| crystal | space group | case | method | Bader charge of B [e] | Bader volume of B [Å³] |
|---|---|---|---|---|---|
| Nb4N3 | #139 | B hopping between interstitial positions, on the way B takes a site of N and pushes that atom out, at the highest saddle for diffusion within the (001) plane, B next to 6 Nb, host N displaced off the lattice sites | r2SCAN | -1.10 | 10.2 |